{"compound": "Si–N bond cleavage by F⁻ in the silicon nitride cluster model Si(NHSiH₃)₂(OH)-NHSiH₃ in aqueous solution", "system": "plus 3 explicit H2O, etchant conc. 1 M, proceeding associatively", "method": "ωB97M-V/C-PCM//B3LYP-D4", "remark": "this method missed its lab check; in ωB97M-V/SMD it lies below a neighboring minimum, so is no barrier from that side", "relative free energy of the second transition structure (H transfer) at 25 °C, with the sum of the isolated reactants set to zero [kJ/mol]": 58.4, "Gibbs energy of the third activated complex (breaking of the Si-N bond and transfer of H) minus that of the separated reactants at 25 °C [kJ/mol]": 63.5}
{"compound": "scandium- and tantalum-doped TiO₂ anatase (1 Sc and 1 Ta in place of titanium in 16 formula units)", "system": "energetically preferred among sampled configurations, mechanically free", "method": "DFT-LDA", "remark": "the same calculation in r2SCAN+rVV10 missed its lab check; these methods wrongly put other TiO2 phases below rutile", "E − E_rutile [meV per formula unit]": -27.8}
{"compound": "low-density a-InGaZnO₄ (ρ = 5.53 g/cm³)", "system": "O atom (bonded to 1 In and 2 Ga at 1.89 to 2.07 Å), defect-free, melt-quenched sample 6", "method": "LAK on r²SCAN geometries", "remark": "such values missed their lab check; a learned potential made the glass", "¹⁷O NMR quadrupolar coupling parameter C_Q [MHz]": 5.66}
{"compound": "amorphous Si₂N₂O network", "system": "reaction Si-N + HBr → Si-Br + H-N of one molecule with one Si-N bond, one reaction site chosen for its low-lying saddle point, scissile bond 1.72 Å, target Si with a first shell of 1 O and 3 N, leaving N shared by 3 Si at 87° and 122° to the scissile bond", "method": "r²SCAN+rVV10", "remark": "a learned potential made the glass; the highest of 2 saddles; the attacked bond doesn't fully break", "zero-point energy (ZPE) contribution to the transition state energy, referenced to the isolated molecule and the empty glass [eV]": 0.01}
{"compound": "di-sec-butylamine adsorbed on α-cristobalite SiO2(101) with 4.9 single silanols per nm²", "system": "intact molecule, surface coverage 0.61 nm^-2", "method": "r²SCAN+rVV10", "total Bader charge summed over the adsorbate atoms, net of nuclear charge [e]": 0.14, "E_vac(after adsorption) − E_vac(before adsorption) [eV]": -0.66}
{"compound": "loss of one H atom from adsorbed CH₃C(O)O to the Rh(111) surface, leaving CH₂C(O)O* and H*", "method": "rev-vdW-DF2", "remark": "this method missed its lab check", "barrier height from the adsorbed reactant to the transition state [eV]": 1.02}
{"compound": "monoclinic P21/c HfO₂ with 6.25% cation-site Al doping and 1.56% of O sites vacant for charge compensation", "system": "on a (001) polar-phase template at -3% epitaxial strain, in its own energetically favored orientation, one Hf₃₀Al₂O₆₃ quasirandom configuration", "method": "DFT-LDA", "remark": "not checked against measurements", "shortest edge length of the pseudo-cubic unit cell [Å]": 4.810, "intermediate axis length of the pseudocubic unit cell [Å]": 5.012, "longest pseudocubic axis [Å]": 5.327}
{"compound": "gaseous RhH(CO)4", "system": "name: tetracarbonylhydridorhodium", "method": "r²SCAN-D4//ωB97X-D3(BJ)", "remark": "not checked against measurements", "VIE [eV]": 9.09, "adiabatic IE [eV]": 8.32, "adiabatic electron affinity including structural rearrangement of the anion [eV]": 0.92, "vertical detachment energy of the rearranged anion [eV]": 2.03}